Computed values

Compound & System & Functional & Remark & log10 of the net rate per site in s⁻¹ at 150 °C, for this reaction in the absence of competing ones & log10 of the net rate per site in s⁻¹ at 250 °C, for this reaction in the absence of competing ones & log10 of the net rate per site in s⁻¹ at 350 °C, for this reaction in the absence of competing ones \\
\hline
methylated amorphous SiO2 (a model of SiOCH), with 2.8 Si-CH3 and 1.4 OH per nm² & reaction O-H* + RuCp2 → O-Ru(C5H5)* + CpH (RuCp2 = bis(cyclopentadienyl)ruthenium) at a full inhibitor layer of (dimethylamino)trimethylsilane (bound by SiMe3(NMe2) + H* → SiC3H9* + C2H7N; 0.7 per nm²), 1.45 nm² cell, gas at 10 Pa & transition-state theory on r2SCAN+rVV10 & not checked against measurements; one patch of a glass that a learned potential made; the slab may have a lower form; with estimated vibrations & -25.7 & -19.9 & -16.1 \\